| formula | case | theory | effective coordination number of Al | mean bond length of Al [Å] | effective coordination number of Si | mean bond length of Si [Å] | effective coordination number of N | mean bond length of N [Å] |
|---|---|---|---|---|---|---|---|---|
| layered hexagonal AlN (layers constrained to be planar) co-doped with 2.08% Si on the cation sublattice and 2.08% C on the anion sublattice | σ = 0, single SQS configuration, Al47SiCN47 | r2SCAN+rVV10 | 4.7 | 1.946 | 4.2 | 1.844 | 4.7 | 1.944 |